First-principles data

Calculations on Li2KICl2 in I-42m with LDA yield a m_e* of 0.50 m₀.